At the r²SCAN-D4/SMD//B3LYP-D4 level, hydrolytic cleavage of the silicon–oxygen bond of the SiO₂ model compound Si(OSiH₃)(OH)₂-OSiH₃ by H₃O⁺ in aqueous acid (3 additional explicit water molecules, 1 M etchant, associative mechanism, second alternative to the lowest pathway found) (remark: this method missed its lab check; probably too high, as the hydronium must stay beside the bond) shows an effective activation Gibbs energy at 25 °C (maximum rise above the lowest preceding minimum, reactants included) of 92.5 kJ mol⁻¹.

At the ωB97M-V/SMD//B3LYP-D4 level, the aqueous SiF₃-OSi(OSiH₃)₃ + F⁻ reaction (Si–O cleavage, SiO₂ cluster model) (3 additional explicit water molecules, 1 M etchant, associative mechanism, second alternative to the lowest pathway found) (remark: this method missed its lab check; rough, as a constrained structure stands in for a saddle) shows an effective activation Gibbs energy at 25 °C (maximum rise above the lowest preceding minimum, reactants included) of 43.3 kJ mol⁻¹.

According to r²SCAN-D4/SMD//B3LYP-D4, the aqueous cleavage of the Si-O bond of Si(C2H5)(OH)2-OSiH3 (a cluster model of a low-k film or a silane's monolayer) by H3PO4 (with 3 extra explicit water molecules and 1 M etchant, via an associative route) (remark: this method missed its lab check) has an effective activation Gibbs energy at 25 °C (maximum rise above the lowest preceding minimum, reactants included) of 75.9 kJ mol⁻¹ and a log10 of the pseudo-first-order Eyring rate constant per bond in s⁻¹ at 25 °C and 1 mol/L etchant of -0.5.

According to DLPNO-CCSD(T)/CBS//B3LYP-D4 plus ωB97M-V/SMD solvation, Si–O bond cleavage in Si(OH)₂F-OSiH₃ (a cluster model of SiO₂) by NH₂O⁻ in aqueous solution (with 3 extra explicit water molecules and 1 M etchant, via an associative route) (remark: this method missed its lab check) has an effective activation Gibbs energy at 25 °C (maximum rise above the lowest preceding minimum, reactants included) of 67.3 kJ mol⁻¹ and a log10 of the pseudo-first-order Eyring rate constant per bond in s⁻¹ at 25 °C and 1 mol/L etchant of 1.0.

According to ωB97M-V/C-PCM//B3LYP-D4, aqueous Hf–N bond cleavage by H₂O₂ (O–O bond intact) in the Hf(OH)₃-NH₂ cluster model of an oxidized hafnium nitride surface (pathway with the entering group first bound to the metal, at 1 M etchant with 3 more explicit waters) (remark: this method missed its lab check; the metal has fewer neighbors than in many solids, so may react far more easily than its film; the metal may hold too few waters; ωB97M-V's barriers on metals are below measured ones) has an effective activation Gibbs energy at 25 °C (maximum rise above the lowest preceding minimum, reactants included) of 56.3 kJ mol⁻¹ and a log10 of the pseudo-first-order Eyring rate constant per bond in s⁻¹ at 25 °C and 1 mol/L etchant of 2.9.

According to ωB97M-V/SMD//B3LYP-D4, the oxidative attack of aqueous H₂O₂, accompanied by the F⁻ ion, on the Ge–Si bond of the SiGe model cluster GeH₂(SiH₃)-SiH₃ (stepwise oxidation by 1 molar preassociated etchant with 3 added explicit waters) (remark: this method missed its lab check; ωB97M-V's barriers for Ge and SiGe are far above those from measured etch rates) has an effective activation Gibbs energy at 25 °C (maximum rise above the lowest preceding minimum, reactants included) of 95.2 kJ mol⁻¹ and a common logarithm of the transition-state theory (TST) rate per bond per second with 1 molar pre-associated etchant at 25 °C of -3.9.

According to ωB97M-V/C-PCM//B3LYP-D4, the aqueous cleavage of the Si-O bond of Si(OH)2-O in the ring Si(OH)2O(Si(OH)2O)3 (a cluster model of SiO2) by HF2⁻ (3 additional explicit water molecules, 1 M etchant, associative pathway, not the lowest path found) (remark: this method missed its lab check) has an effective activation Gibbs energy at 25 °C (maximum rise above the lowest preceding minimum, reactants included) of 53.6 kJ mol⁻¹.

At the ωB97M-V/C-PCM//B3LYP-D4 level, the wet-etch step in which HF in water breaks the Zr-O bond of the ZrO₂ cluster model Zr(OH)₂F-OZr(OH)₃ (alternative path (not the lowest found) with the incoming ligand adding to the metal first, 3 extra explicit waters, 1 M etchant) (remark: this method missed its lab check; the metal has fewer neighbors than in many solids, so may react far more easily than its film; the metal may hold too few waters; ωB97M-V's barriers on metals are below measured ones; forms with a further bridge, which can be much lower, were left out) shows an effective activation Gibbs energy at 25 °C (maximum rise above the lowest preceding minimum, reactants included) of 60.3 kJ mol⁻¹.

At the LC-ωPBE-D3(BJ)/SMD//B3LYP-D4 level, Si–Ge bond cleavage in SiH₂(GeH₃)-GeH₃ (a cluster model of SiGe) by HF₂⁻ in aqueous solution (3 additional explicit water molecules, 1 M etchant, associative pathway, not the lowest path found) (remark: this method missed its lab check; rough, as a constrained structure stands in for a saddle; ωB97M-V's barriers for Ge and SiGe are far above those from measured etch rates) shows an effective activation Gibbs energy at 25 °C (maximum rise above the lowest preceding minimum, reactants included) of 102.7 kJ mol⁻¹.

At the r²SCAN-D4/SMD//B3LYP-D4 level, the aqueous cleavage of the Si-As bond of Si(OH)3-AsH2 (a cluster model of arsenic-doped silicon) by HF2⁻ (3 further explicit waters, etchant at 1 mol/L, associative path) (remark: this method missed its lab check) shows an effective activation Gibbs energy at 25 °C (maximum rise above the lowest preceding minimum, reactants included) of 60.0 kJ mol⁻¹ and a log10 of the pseudo-first-order Eyring rate constant per bond in s⁻¹ at 25 °C and 1 mol/L etchant of 2.3.

According to LC-ωPBE-D3(BJ)/SMD//B3LYP-D4, the aqueous cleavage of the Si-N bond of Si(OH)3-NHSiF3 (a cluster model of silicon nitride) by acid hydrolysis with H3O⁺ (3 further explicit waters, etchant at 1 mol/L, associative path) (remark: this method missed its lab check; probably too high, as the hydronium must stay beside the bond; ωB97M-V's Si-N barriers are far below those from measured etch rates) has an effective activation Gibbs energy at 25 °C (maximum rise above the lowest preceding minimum, reactants included) of 86.6 kJ mol⁻¹ and a log10 of the pseudo-first-order Eyring rate constant per bond in s⁻¹ at 25 °C and 1 mol/L etchant of -2.4.

At the PBE0-D3(BJ)/SMD//B3LYP-D4 level, hydrolytic cleavage of the silicon–nitrogen bond of the SiCN model compound Si(NH₂)₃-NHSi(CH₃)₃ by H₃O⁺ in aqueous acid (3 additional explicit water molecules, 1 M etchant, associative pathway, not the lowest path found) (remark: this method missed its lab check; the vibrations don't confirm a saddle; ωB97M-V's Si-N barriers are far below those from measured etch rates) shows an effective activation Gibbs energy at 25 °C (maximum rise above the lowest preceding minimum, reactants included) of 27.5 kJ mol⁻¹.

At the LC-ωPBE-D3(BJ)/SMD//B3LYP-D4 level, the aqueous cleavage of the Sb-O bond of Sb(OH)2-OSb(OH)2 (a cluster model of the native oxide of a III-V compound of Sb) by acid hydrolysis with H3O⁺ (3 additional explicit water molecules, 1 M etchant, associative pathway, not the lowest path found) (remark: this method missed its lab check; rough, as a constrained structure stands in for a saddle; probably too high, as the hydronium must stay beside the bond) shows an effective activation Gibbs energy at 25 °C (maximum rise above the lowest preceding minimum, reactants included) of 27.8 kJ mol⁻¹.

At the r²SCAN-D4/SMD//B3LYP-D4 level, Si nitride Si-N bond cleavage by HF₂⁻ (SiF₃-NH₂ cluster, aqueous phase) (3 additional explicit water molecules, 1 M etchant, associative mechanism, second alternative to the lowest pathway found) (remark: this method missed its lab check; rough, as a constrained structure stands in for a saddle; ωB97M-V's Si-N barriers are far below those from measured etch rates) shows an effective activation Gibbs energy at 25 °C (maximum rise above the lowest preceding minimum, reactants included) of 60.5 kJ mol⁻¹.

At the r²SCAN-D4/SMD//B3LYP-D4 level, the aqueous cleavage of the Ge-Si bond of GeH(GeH3)(SiH3)-SiH3 (a cluster model of SiGe) by OH⁻ (3 further explicit waters, etchant at 1 mol/L, direct path with no adduct) (remark: this method missed its lab check; ωB97M-V's barriers for Ge and SiGe are far above those from measured etch rates) shows an effective activation Gibbs energy at 25 °C (maximum rise above the lowest preceding minimum, reactants included) of 133.7 kJ mol⁻¹ and a log10 of the pseudo-first-order Eyring rate constant per bond in s⁻¹ at 25 °C and 1 mol/L etchant of -10.6.

At the ωB97M-V/SMD//B3LYP-D4 level, the breaking of the Si-N bond of the SiN_x model cluster Si(NH₂)₂F-NHSiH₃ by the H₃PO₄/H₃O⁺ pair in water (with 3 extra waters treated explicitly, 1 mol L⁻¹ preassembled etchant, via an associative path other than the lowest path identified) (remark: this method missed its lab check; ωB97M-V's Si-N barriers are far below those from measured etch rates) shows an effective activation Gibbs energy at 25 °C (maximum rise above the lowest preceding minimum, reactants included) of 53.6 kJ mol⁻¹.

At the ωB97M-V/SMD//B3LYP-D4 level, the aqueous cleavage of the Si-N bond of Si(OH)3-N(SiH3)2 (a cluster model of silicon nitride) by H2PO4⁻ (3 further explicit waters, etchant at 1 mol/L, associative path) (remark: this method missed its lab check; ωB97M-V's Si-N barriers are far below those from measured etch rates) shows an effective activation Gibbs energy at 25 °C (maximum rise above the lowest preceding minimum, reactants included) of 67.2 kJ mol⁻¹, a log10 of the pseudo-first-order Eyring rate constant per bond in s⁻¹ at 25 °C and 1 mol/L etchant of 1.0 and a log_10 of the second-order transition-state theory rate constant per bond in M⁻¹ s⁻¹ (25 °C, dilute limit) of 1.0.

According to r²SCAN-D4/SMD//B3LYP-D4, the aqueous-phase reaction of HF₂⁻ with Si(SiH₃)₃-SiH₃ (Si cluster model) that breaks the Si-Si bond (with 3 extra explicit water molecules and 1 M etchant, via an associative route) (remark: this method missed its lab check) has an effective activation Gibbs energy at 25 °C (maximum rise above the lowest preceding minimum, reactants included) of 136.7 kJ mol⁻¹ and a log10 of the pseudo-first-order Eyring rate constant per bond in s⁻¹ at 25 °C and 1 mol/L etchant of -11.1.

According to ωB97M-V/C-PCM//B3LYP-D4, the aqueous cleavage of the As-O bond of As(OH)2-OAs(OH)2 (a cluster model of the native oxide of a III-V compound of As) by HF (adduct-free direct pathway, 1 M etchant, 3 added explicit waters) (remark: this method missed its lab check) has an effective activation Gibbs energy at 25 °C (maximum rise above the lowest preceding minimum, reactants included) of 75.6 kJ mol⁻¹ and a log10 of the pseudo-first-order Eyring rate constant per bond in s⁻¹ at 25 °C and 1 mol/L etchant of -0.5.

At the PBE0-D3(BJ)/SMD//B3LYP-D4 level, the aqueous cleavage of the Si-N bond of Si(NH2)3-NH2 (a cluster model of silicon nitride) by HF with acetic acid (3 further explicit waters, etchant at 1 mol/L, its parts already together, an alternative to the lowest path found, associative path) (remark: this method missed its lab check; ωB97M-V's Si-N barriers are far below those from measured etch rates) shows an effective activation Gibbs energy at 25 °C (maximum rise above the lowest preceding minimum, reactants included) of 41.4 kJ mol⁻¹.

According to PBE0-D3(BJ)/SMD//B3LYP-D4, the reaction of the F⁻ anion with the silicon nitride model compound Si(NHSiH₃)₃-NH₂ to break the Si–N bond under aqueous conditions (with 3 extra explicit water molecules and 1 M etchant, via an associative route) (remark: this method missed its lab check; ωB97M-V's Si-N barriers are far below those from measured etch rates) has an effective activation Gibbs energy at 25 °C (maximum rise above the lowest preceding minimum, reactants included) of 65.2 kJ mol⁻¹ and a log10 of the pseudo-first-order Eyring rate constant per bond in s⁻¹ at 25 °C and 1 mol/L etchant of 1.4.

According to r²SCAN-D4/SMD//B3LYP-D4, the aqueous reaction between HF and SiF₃-CH(SiH₃)₂ (a cluster analogue of SiC or SiCO) that breaks the Si–C linkage (with 3 extra explicit water molecules and 1 M etchant, via an associative route) (remark: this method missed its lab check) has an effective activation Gibbs energy at 25 °C (maximum rise above the lowest preceding minimum, reactants included) of 135.8 kJ mol⁻¹ and a log10 of the pseudo-first-order Eyring rate constant per bond in s⁻¹ at 25 °C and 1 mol/L etchant of -11.0.

At the ωB97M-V/C-PCM//B3LYP-D4 level, the wet-etch step in which H₃PO₄ in water breaks the Si-O bond of the SiO₂ cluster model SiF₃-OSi(OH)₂F (3 additional explicit water molecules, 1 M etchant, associative pathway, not the lowest path found) (remark: this method missed its lab check) shows an effective activation Gibbs energy at 25 °C (maximum rise above the lowest preceding minimum, reactants included) of 55.0 kJ mol⁻¹.

According to r²SCAN-D4/SMD//B3LYP-D4, the wet-etch step in which H₃PO₄ in water breaks the In-O bond of the In₂O₃ cluster model In(OH)₂(H₂O)-OIn(OH)₂(H₂O) (alternative path (not the lowest found) with the incoming ligand adding to the metal first, 3 extra explicit waters, 1 M etchant) (remark: this method missed its lab check; the metal has fewer neighbors than in many solids, so may react far more easily than its film; the metal may hold too few waters; ωB97M-V's barriers on metals are below measured ones; forms with a further bridge, which can be much lower, were left out) has an effective activation Gibbs energy at 25 °C (maximum rise above the lowest preceding minimum, reactants included) of 39.3 kJ mol⁻¹.

At the r²SCAN-D4/SMD//B3LYP-D4 level, hydrolytic cleavage of the boron–nitrogen bond of the SiBN model compound B(OH)₂-NHSiH₃ by H₃O⁺ in aqueous acid (with 3 extra explicit water molecules and 1 M etchant, via an associative route) (remark: this method missed its lab check) shows an effective activation Gibbs energy at 25 °C (maximum rise above the lowest preceding minimum, reactants included) of 51.2 kJ mol⁻¹ and a log10 of the pseudo-first-order Eyring rate constant per bond in s⁻¹ at 25 °C and 1 mol/L etchant of 3.8.

According to LC-ωPBE-D3(BJ)/SMD//B3LYP-D4, SiGe oxide etching by aqueous HF plus H₃O⁺ (cluster GeF₃-OSiH₃, Ge-O bond broken) (with 3 extra waters treated explicitly, 1 mol L⁻¹ preassembled etchant, via an associative path other than the lowest path identified) (remark: this method missed its lab check; rough, as a constrained structure stands in for a saddle; the vibrations don't confirm a saddle) has an effective activation Gibbs energy at 25 °C (maximum rise above the lowest preceding minimum, reactants included) of 43.6 kJ mol⁻¹.

According to ωB97M-V/SMD//B3LYP-D4, the Si-H cleavage reaction between the F⁻ anion and silicon in aqueous media (cluster model: Si(SiH₃)F₂-H) (3 additional explicit water molecules, 1 M etchant, associative pathway, not the lowest path found) (remark: this method missed its lab check) has an effective activation Gibbs energy at 25 °C (maximum rise above the lowest preceding minimum, reactants included) of 104.4 kJ mol⁻¹.

According to PBE0-D3(BJ)/SMD//B3LYP-D4, the wet-etch step in which HF in water breaks the Ge-O bond of the GeO₂ cluster model Ge(OH)₃-OGeH₃ (with 3 extra explicit water molecules and 1 M etchant, via an associative route) (remark: this method missed its lab check) has an effective activation Gibbs energy at 25 °C (maximum rise above the lowest preceding minimum, reactants included) of 44.9 kJ mol⁻¹ and a log10 of the pseudo-first-order Eyring rate constant per bond in s⁻¹ at 25 °C and 1 mol/L etchant of 4.9.

According to ωB97M-V/SMD//B3LYP-D4, the reaction of aqueous HF with Ge(SiH₃)F₂-H (a cluster model of SiGe) that breaks the Ge-H bond (with 3 extra explicit water molecules and 1 M etchant, via an associative route) (remark: this method missed its lab check; ωB97M-V's barriers for Ge and SiGe are far above those from measured etch rates) has an effective activation Gibbs energy at 25 °C (maximum rise above the lowest preceding minimum, reactants included) of 118.9 kJ mol⁻¹, a log10 of the pseudo-first-order Eyring rate constant per bond in s⁻¹ at 25 °C and 1 mol/L etchant of -8.0 and a log_10 of the second-order transition-state theory rate constant per bond in M⁻¹ s⁻¹ (25 °C, dilute limit) of -8.0.

According to ωB97M-V/C-PCM//B3LYP-D4, the aqueous cleavage of the Si-Ge bond of SiH2(OH)-Ge(GeH3)3 (a cluster model of SiGe) by F⁻ (3 further explicit waters, etchant at 1 mol/L, associative path) (remark: this method missed its lab check; ωB97M-V's barriers for Ge and SiGe are far above those from measured etch rates) has an effective activation Gibbs energy at 25 °C (maximum rise above the lowest preceding minimum, reactants included) of 37.7 kJ mol⁻¹ and a log10 of the pseudo-first-order Eyring rate constant per bond in s⁻¹ at 25 °C and 1 mol/L etchant of 6.2.

According to ωB97M-V/SMD//B3LYP-D4, Si–Si scission by HF(aq) at SiHF-Si in a Si(100) cluster model (edge site, H-terminated Si10 cage) (3 additional explicit water molecules, 1 M etchant, associative pathway, not the lowest path found) (remark: this method missed its lab check) has an effective activation Gibbs energy at 25 °C (maximum rise above the lowest preceding minimum, reactants included) of 79.9 kJ mol⁻¹.

According to DLPNO-CCSD(T)/CBS//B3LYP-D4 plus ωB97M-V/SMD solvation, the aqueous cleavage of the Ge-O bond of Ge(OH)3-OH by F⁻ (3 further explicit waters, etchant at 1 mol/L, associative path) (remark: this method missed its lab check) has an effective activation Gibbs energy at 25 °C (maximum rise above the lowest preceding minimum, reactants included) of 83.8 kJ mol⁻¹ and a log10 of the pseudo-first-order Eyring rate constant per bond in s⁻¹ at 25 °C and 1 mol/L etchant of -1.9.